Simulation summary

monoclinic Cu7Ni3 (space group Cm, no. 8) by HSE06 (remark: doubtful: it includes the strain energy of another functional's geometry) -> E_form 0.10 eV atom⁻¹
Zr3Pd3Al2Ga (space group Amm2) by LDA (remark: doubtful: it includes the strain energy of another functional's geometry) -> E_form -0.81 eV atom⁻¹
monoclinic Lu2NbO7Ti (space group Cm, no. 8) by MACE-MPA-0 (machine-learned potential) -> E_form -3.34 eV atom⁻¹
tetragonal Ba2S4Sc (space group I4/mmm, no. 139) by TM -> E_form -1.96 eV atom⁻¹
hexagonal RuSeTeTi6 (space group P-62m, no. 189) by MS-B86bl (remark: doubtful: it includes the strain energy of another functional's geometry) -> E_form -0.56 eV atom⁻¹
Ru4IrCoSi2 (space group P-4m2) by PET-OMat-S (machine-learned potential) -> E_form -0.03 eV atom⁻¹
tetragonal Co4CuV5 (space group P4/mmm, no. 123) by PET-OMat-S (machine-learned potential) -> E_form -0.09 eV atom⁻¹
triclinic Al5CoIrTa (space group P1, no. 1) by HSE06 (remark: doubtful: it includes the strain energy of another functional's geometry) -> E_form -0.37 eV atom⁻¹
tetragonal AuCu2In (space group P4/mmm, no. 123) by r2SCAN -> E_form -0.07 eV atom⁻¹
tetragonal Ge4Ni3SnY2 (space group P-4m2, no. 115) by vdW-DF-cx (remark: doubtful: it includes the strain energy of another functional's geometry) -> E_form -0.55 eV atom⁻¹
tetragonal Mg2Pd3Sc (space group P4/mmm, no. 123) by BEEF-vdW -> E_form -0.79 eV atom⁻¹
MoPd3Rh5 (space group Imm2) by SevenNet-l3i5 (machine-learned potential) -> E_form -0.07 eV atom⁻¹